Computed values

r²SCAN+rVV10//rev-vdW-DF2 predicts that *Al(C2H5)3 decomposition to *Al(C2H5)2 + *C2H5 over the Al-terminated (100) facet of RuAl already covered by 15.8 O adatoms per nm² (in-plane cell area 1.07 nm²) (remark: the same calculation in rev-vdW-DF2 missed its lab check on clean surfaces' barriers; the surface itself rearranges; may include a further rebuilding of the surface; it binds differently on the clean surface) has an energy of the transition state less that on the clean surface, both relative to the gas of -1.18 eV.
HISS predicts that a dangling bond on an As atom back-bonded to one As, one Ga and one In, near the interface between Al2O3 and In0.5Ga0.5As(001) terminated by As (1.3 Å into the In0.5Ga0.5As from interface 1, the upper As-terminated (001) face of In0.5Ga0.5As against Al2O3, total charge 0, reaction: As-H + H2O → As-OH + H2) (remark: one path at one site in one model; an end point may not be fully relaxed; not checked against measurements) has a reaction energy (final less initial state) of 0.69 eV.